Computed values

According to HSE06, model 3 of an O vacancy near the interface of SiO2 on polar 4H-SiC faces (2.7 Å from interface 1 on the amorphous SiO2 side, Si-face (0001) 4H-SiC/SiO2 interface, bonded to 2 Si atoms) (remark: one site in one model; a metastable level; this method missed its lab check) has an ε(+2/+1) − E_VBM, 4H-SiC of 1.26 eV, an EC − ε(+2/+1) of 4H-SiC of 1.87 eV, a (+2/+1) charge transition level above the a-SiO2 VBM of 3.86 eV, a depth of the (+2/+1) defect level below the conduction band edge of amorphous SiO2 of 3.61 eV, an ε(+1/0) − E_VBM, 4H-SiC of 0.07 eV and an EC − ε(+1/0) of 4H-SiC of 3.06 eV.